Simulation summary

r2SCAN with HSE06 band edges run on trigonal YOF, Co_Y (remark: this method missed its lab check on levels) finished: ZPL position for electron capture by a center of charge 0 = 3.83 eV, lattice relaxation energy for electron capture by the 0 charge state = 1.38 eV, average phonon energy for electron capture in charge state 0 = 61 meV, HR factor S, lower limit (e⁻ capture, charge state 0) = 22.8, classical barrier for nonradiative electron capture in the 0 charge state = 1.08 eV, emission FWHM at 300 K for electron capture in charge state 0 = 0.75 eV
r2SCAN with HSE06 band edges run on quartz-type GeO₂, Niᵢ (remark: a lower state may be missing; an unsure finite-size correction) finished: zero-phonon energy for hole capture at a centre of charge +1 = 3.03 eV, lattice relaxation energy for hole capture by the +1 charge state = 1.33 eV, ⟨ħω⟩ (h⁺ capture, initial q = +1) = 51 meV, S (Huang–Rhys, lower bound) for h⁺ capture at q = +1 = 26.0, classical NMP hole-capture barrier (initial charge state +1) = 0.54 eV, emission FWHM at 300 K for hole capture in charge state +1 = 0.71 eV
r2SCAN with HSE06 band edges run on rhombohedral BaTiO3 (R3m), Rh on Ba's site (remark: a charge may not be stable) finished: zero-phonon energy for hole capture at a centre of charge 0 = 2.51 eV, lattice relaxation energy for hole capture by the 0 charge state = 1.88 eV, ⟨ħω⟩ (h⁺ capture, initial q = 0) = 30 meV, S (Huang–Rhys, lower bound) for h⁺ capture at q = 0 = 62.4, classical NMP hole-capture barrier (initial charge state 0) = 0.05 eV
r2SCAN+rVV10 with HSE06 band edges + a polaron self-interaction correction run on sphalerite-type CdTe, Sb_Cd finished: zero-phonon energy for hole capture at a centre of charge 0 = 1.19 eV, lattice relaxation energy for hole capture by the 0 charge state = 0.52 eV, ⟨ħω⟩ (h⁺ capture, initial q = 0) = 10 meV, S (Huang–Rhys, lower bound) for h⁺ capture at q = 0 = 54.6, classical NMP hole-capture barrier (initial charge state 0) = 0.22 eV, emission FWHM at 300 K for hole capture in charge state 0 = 0.39 eV
DD-RSH-CAM run on rutile SnO2 (P42/mnm), Na on Sn's site finished: zero-phonon energy for hole capture at a centre of charge -1 = 2.27 eV, lattice relaxation energy for hole capture by the -1 charge state = 1.23 eV, ⟨ħω⟩ (h⁺ capture, initial q = -1) = 62 meV, S (Huang–Rhys, lower bound) for h⁺ capture at q = -1 = 19.7, classical NMP hole-capture barrier (initial charge state -1) = 0.22 eV, PL peak position for radiative hole capture by the -1 charge state = 1.04 eV
HSE run on cubic ordered Ga₀.₂₅Al₀.₇₅P (P4̄3m), Fe_Ga, alloy with an ordered atomic arrangement (remark: this method missed its lab check on levels) finished: ZPL position for electron capture by a center of charge 0 = 1.29 eV, lattice relaxation energy for electron capture by the 0 charge state = 0.13 eV, PL peak position for radiative electron capture by the 0 charge state = 1.15 eV, emission FWHM at 300 K for electron capture in charge state 0 = 0.20 eV
HSE run on ordered Hf₀.₅Zr₀.₅O₂ (P1̄), Re_Hf, alloy with an ordered atomic arrangement finished: zero-phonon energy for hole capture at a centre of charge 0 = 2.97 eV, lattice relaxation energy for hole capture by the 0 charge state = 1.40 eV, ⟨ħω⟩ (h⁺ capture, initial q = 0) = 57 meV, S (Huang–Rhys, lower bound) for h⁺ capture at q = 0 = 24.6, classical NMP hole-capture barrier (initial charge state 0) = 0.44 eV, PL peak position for radiative hole capture by the 0 charge state = 1.57 eV
r2SCAN with HSE06 band edges run on cubic ordered In₀.₂₅Al₀.₇₅P (P4̄3m), Nb_Al, alloy with an ordered atomic arrangement finished: ZPL position for electron capture by a center of charge +1 = 1.29 eV, lattice relaxation energy for electron capture by the +1 charge state = 0.13 eV, average phonon energy for electron capture in charge state +1 = 38 meV, HR factor S, lower limit (e⁻ capture, charge state +1) = 3.5, classical barrier for nonradiative electron capture in the +1 charge state = 2.49 eV, emission FWHM at 300 K for electron capture in charge state +1 = 0.21 eV
r2SCAN with HSE06 band edges + a polaron self-interaction correction run on C-type scandia, scandium-site sodium, Wyckoff 8a site, 6-fold coordinated by O, mean neighbour distance 2.12 Å (remark: a charge may not be stable) finished: ZPL position for electron capture by a center of charge -1 = 4.41 eV, lattice relaxation energy for electron capture by the -1 charge state = 1.14 eV, average phonon energy for electron capture in charge state -1 = 60 meV, HR factor S, lower limit (e⁻ capture, charge state -1) = 19.1, classical barrier for nonradiative electron capture in the -1 charge state = 2.36 eV, emission FWHM at 300 K for electron capture in charge state -1 = 0.68 eV
DD-RSH-CAM run on Si2CN4 (Aea2), interstitial P (remark: a lower state may be missing; this method missed its lab check on levels) finished: zero-phonon energy for hole capture at a centre of charge -1 = 3.80 eV, lattice relaxation energy for hole capture by the -1 charge state = 1.48 eV, ⟨ħω⟩ (h⁺ capture, initial q = -1) = 86 meV, classical NMP hole-capture barrier (initial charge state -1) = 0.91 eV, PL peak position for radiative hole capture by the -1 charge state = 2.32 eV, emission FWHM at 300 K for hole capture in charge state -1 = 0.87 eV
r2SCAN with HSE06 band edges run on cubic ordered In₀.₂₅Al₀.₇₅As (P4̄3m), Pb_In, alloy with an ordered atomic arrangement (remark: this method missed its lab check on levels) finished: zero-phonon energy for hole capture at a centre of charge 0 = 1.45 eV, lattice relaxation energy for hole capture by the 0 charge state = 0.15 eV, ⟨ħω⟩ (h⁺ capture, initial q = 0) = 31 meV, S (Huang–Rhys, lower bound) for h⁺ capture at q = 0 = 5.0, classical NMP hole-capture barrier (initial charge state 0) = 2.75 eV, emission FWHM at 300 K for hole capture in charge state 0 = 0.22 eV
r2SCAN+rVV10 with HSE06 band edges run on tetragonal ordered Mg₀.₅Zn₀.₅Se (P4̄m2), Pb_Mg, alloy with an ordered atomic arrangement finished: ZPL position for electron capture by a center of charge +1 = 1.73 eV, lattice relaxation energy for electron capture by the +1 charge state = 0.37 eV, average phonon energy for electron capture in charge state +1 = 24 meV, HR factor S, lower limit (e⁻ capture, charge state +1) = 15.2, classical barrier for nonradiative electron capture in the +1 charge state = 1.25 eV, emission FWHM at 300 K for electron capture in charge state +1 = 0.34 eV
HSE run on tetragonal ZrSiO₄ (I4₁/amd), Ni_Si (remark: this method missed its lab check on levels) finished: zero-phonon energy for hole capture at a centre of charge -2 = 3.33 eV, lattice relaxation energy for hole capture by the -2 charge state = 1.03 eV, ⟨ħω⟩ (h⁺ capture, initial q = -2) = 83 meV, S (Huang–Rhys, lower bound) for h⁺ capture at q = -2 = 12.4, classical NMP hole-capture barrier (initial charge state -2) = 1.29 eV, PL peak position for radiative hole capture by the -2 charge state = 2.30 eV
r2SCAN with HSE06 band edges run on ordered inverse spinel dizinc stannate (P4122, no. 91), tin-site rhenium finished: zero-phonon energy for hole capture at a centre of charge +1 = 1.72 eV, lattice relaxation energy for hole capture by the +1 charge state = 0.79 eV, ⟨ħω⟩ (h⁺ capture, initial q = +1) = 63 meV, S (Huang–Rhys, lower bound) for h⁺ capture at q = +1 = 12.5, classical NMP hole-capture barrier (initial charge state +1) = 0.28 eV, emission FWHM at 300 K for hole capture in charge state +1 = 0.57 eV
HSE run on monoclinic Al₇BN₈ (Cm), Ba_B, alloy with an ordered atomic arrangement (remark: not converged with the cell's size; not checked against measurements) finished: ZPL position for electron capture by a center of charge 0 = 4.23 eV, lattice relaxation energy for electron capture by the 0 charge state = 0.87 eV, average phonon energy for electron capture in charge state 0 = 78 meV, HR factor S, lower limit (e⁻ capture, charge state 0) = 11.2, classical barrier for nonradiative electron capture in the 0 charge state = 3.25 eV, PL peak position for radiative electron capture by the 0 charge state = 3.36 eV
DD-RSH-CAM run on tetragonal ordered Ga₀.₅Al₀.₅Sb (P4̄m2), Ru_Ga, alloy with an ordered atomic arrangement finished: zero-phonon energy for hole capture at a centre of charge -1 = 0.64 eV, lattice relaxation energy for hole capture by the -1 charge state = 0.15 eV, ⟨ħω⟩ (h⁺ capture, initial q = -1) = 20 meV, S (Huang–Rhys, lower bound) for h⁺ capture at q = -1 = 7.8, classical NMP hole-capture barrier (initial charge state -1) = 0.39 eV, PL peak position for radiative hole capture by the -1 charge state = 0.49 eV
HSE run on tetragonal PbTiO₃, Ir_Ti finished: ZPL position for electron capture by a center of charge 0 = 1.74 eV, lattice relaxation energy for electron capture by the 0 charge state = 0.82 eV, average phonon energy for electron capture in charge state 0 = 71 meV, classical barrier for nonradiative electron capture in the 0 charge state = 0.26 eV, PL peak position for radiative electron capture by the 0 charge state = 0.92 eV, emission FWHM at 300 K for electron capture in charge state 0 = 0.60 eV
r2SCAN with HSE06 band edges run on rhombohedral LaAlO3 (R-3c), interstitial Zn (remark: a lower state may be missing) finished: zero-phonon energy for hole capture at a centre of charge +1 = 4.30 eV, lattice relaxation energy for hole capture by the +1 charge state = 0.86 eV, ⟨ħω⟩ (h⁺ capture, initial q = +1) = 58 meV, S (Huang–Rhys, lower bound) for h⁺ capture at q = +1 = 14.8, classical NMP hole-capture barrier (initial charge state +1) = 3.45 eV, emission FWHM at 300 K for hole capture in charge state +1 = 0.58 eV
r2SCAN with HSE06 band edges + a polaron self-interaction correction run on tetragonal ordered In₀.₅Al₀.₅P (P4̄m2), Hf_Al (remark: this method missed its lab check on levels) finished: zero-phonon energy for hole capture at a centre of charge 0 = 1.66 eV, lattice relaxation energy for hole capture by the 0 charge state = 0.13 eV, emission FWHM at 300 K for hole capture in charge state 0 = 0.19 eV
HSE run on YAG (Y₃Al₅O₁₂) (Ia3̄d), Rh_Al, lattice site of multiplicity 16 and Wyckoff letter a, bonded to 6 O, bond lengths averaging 1.92 Å finished: ZPL position for electron capture by a center of charge +1 = 4.46 eV, lattice relaxation energy for electron capture by the +1 charge state = 0.86 eV, average phonon energy for electron capture in charge state +1 = 82 meV, HR factor S, lower limit (e⁻ capture, charge state +1) = 10.5, classical barrier for nonradiative electron capture in the +1 charge state = 3.77 eV, PL peak position for radiative electron capture by the +1 charge state = 3.60 eV
r2SCAN with HSE06 band edges run on zinc-blende GaP (F-43m), Pt on Ga's site finished: ZPL position for electron capture by a center of charge 0 = 1.36 eV, lattice relaxation energy for electron capture by the 0 charge state = 0.15 eV, average phonon energy for electron capture in charge state 0 = 32 meV, HR factor S, lower limit (e⁻ capture, charge state 0) = 4.6, classical barrier for nonradiative electron capture in the 0 charge state = 2.49 eV, emission FWHM at 300 K for electron capture in charge state 0 = 0.22 eV
r2SCAN with HSE06 band edges run on cubic perovskite SrTiO₃, Au_Ti (remark: a charge may not be stable) finished: zero-phonon energy for hole capture at a centre of charge 0 = 1.99 eV, lattice relaxation energy for hole capture by the 0 charge state = 1.07 eV, ⟨ħω⟩ (h⁺ capture, initial q = 0) = 70 meV, S (Huang–Rhys, lower bound) for h⁺ capture at q = 0 = 15.2, classical NMP hole-capture barrier (initial charge state 0) = 0.20 eV, emission FWHM at 300 K for hole capture in charge state 0 = 0.69 eV
HSE run on CuAu-ordered GaAlAs2 (P-4m2), Pd on Ga's site, an ordered alloy finished: ZPL position for electron capture by a center of charge 0 = 1.18 eV, lattice relaxation energy for electron capture by the 0 charge state = 0.13 eV, average phonon energy for electron capture in charge state 0 = 30 meV, HR factor S, lower limit (e⁻ capture, charge state 0) = 4.2, classical barrier for nonradiative electron capture in the 0 charge state = 2.19 eV, PL peak position for radiative electron capture by the 0 charge state = 1.05 eV
HSE run on zinc blende ZnS, Fe_Zn (remark: this method missed its lab check on levels) finished: ZPL position for electron capture by a center of charge +1 = 2.71 eV, lattice relaxation energy for electron capture by the +1 charge state = 0.34 eV, average phonon energy for electron capture in charge state +1 = 38 meV, HR factor S, lower limit (e⁻ capture, charge state +1) = 9.0, classical barrier for nonradiative electron capture in the +1 charge state = 4.09 eV, PL peak position for radiative electron capture by the +1 charge state = 2.37 eV
r2SCAN with HSE06 band edges run on orthorhombic SrBi₂Ta₂O₉ (Cmc2₁), Pt_Ta (remark: a charge may not be stable) finished: ZPL position for electron capture by a center of charge 0 = 2.55 eV, lattice relaxation energy for electron capture by the 0 charge state = 0.74 eV, average phonon energy for electron capture in charge state 0 = 65 meV, HR factor S, lower limit (e⁻ capture, charge state 0) = 11.4, classical barrier for nonradiative electron capture in the 0 charge state = 1.12 eV, emission FWHM at 300 K for electron capture in charge state 0 = 0.56 eV
r2SCAN with HSE06 band edges run on cubic ordered Ga₀.₇₅Al₀.₂₅P (P4̄3m), K_Ga, alloy with an ordered atomic arrangement finished: zero-phonon energy for hole capture at a centre of charge -2 = 1.29 eV, lattice relaxation energy for hole capture by the -2 charge state = 0.19 eV, ⟨ħω⟩ (h⁺ capture, initial q = -2) = 29 meV, classical NMP hole-capture barrier (initial charge state -2) = 1.54 eV, emission FWHM at 300 K for hole capture in charge state -2 = 0.25 eV
DD-RSH-CAM run on cubic ordered Mg₀.₂₅Zn₀.₇₅Se (P4̄3m), Mo_Zn, alloy with an ordered atomic arrangement finished: zero-phonon energy for hole capture at a centre of charge 0 = 1.86 eV, lattice relaxation energy for hole capture by the 0 charge state = 0.40 eV, ⟨ħω⟩ (h⁺ capture, initial q = 0) = 26 meV, S (Huang–Rhys, lower bound) for h⁺ capture at q = 0 = 15.1, classical NMP hole-capture barrier (initial charge state 0) = 1.36 eV, PL peak position for radiative hole capture by the 0 charge state = 1.47 eV
HSE run on rutile TiO2 (P42/mnm), Re on Ti's site finished: zero-phonon energy for hole capture at a centre of charge +2 = 2.00 eV, lattice relaxation energy for hole capture by the +2 charge state = 1.02 eV, ⟨ħω⟩ (h⁺ capture, initial q = +2) = 77 meV, S (Huang–Rhys, lower bound) for h⁺ capture at q = +2 = 13.2, classical NMP hole-capture barrier (initial charge state +2) = 0.23 eV, PL peak position for radiative hole capture by the +2 charge state = 0.98 eV
DD-RSH-CAM run on MgAl₂O₄ spinel (Fd3̄m), Li_Al finished: ZPL position for electron capture by a center of charge -1 = 5.81 eV, lattice relaxation energy for electron capture by the -1 charge state = 1.66 eV, average phonon energy for electron capture in charge state -1 = 73 meV, HR factor S, lower limit (e⁻ capture, charge state -1) = 22.8, classical barrier for nonradiative electron capture in the -1 charge state = 2.60 eV, PL peak position for radiative electron capture by the -1 charge state = 4.15 eV
r2SCAN with HSE06 band edges run on hafnon (HfSiO₄), Pb_Si (remark: a charge may not be stable) finished: zero-phonon energy for hole capture at a centre of charge -1 = 4.20 eV, lattice relaxation energy for hole capture by the -1 charge state = 1.32 eV, ⟨ħω⟩ (h⁺ capture, initial q = -1) = 61 meV, classical NMP hole-capture barrier (initial charge state -1) = 1.57 eV, emission FWHM at 300 K for hole capture in charge state -1 = 0.74 eV
DD-RSH-CAM run on Ge4Se3S (P-1), Al on Ge's site, an ordered alloy, on the 2i site with 1 S + 2 Se neighbours at a mean 2.53 Å (remark: a charge may not be stable; this method missed its lab check on levels) finished: zero-phonon energy for hole capture at a centre of charge -1 = 0.72 eV, lattice relaxation energy for hole capture by the -1 charge state = 0.41 eV, classical NMP hole-capture barrier (initial charge state -1) = 0.05 eV
HSE run on orthorhombic ordered Mg₀.₅Zn₀.₅O (Pmc2₁), K_Mg, alloy with an ordered atomic arrangement (remark: not checked against measurements) finished: ZPL position for electron capture by a center of charge 0 = 2.94 eV, lattice relaxation energy for electron capture by the 0 charge state = 0.96 eV, average phonon energy for electron capture in charge state 0 = 51 meV, HR factor S, lower limit (e⁻ capture, charge state 0) = 19.0, classical barrier for nonradiative electron capture in the 0 charge state = 1.02 eV, PL peak position for radiative electron capture by the 0 charge state = 1.98 eV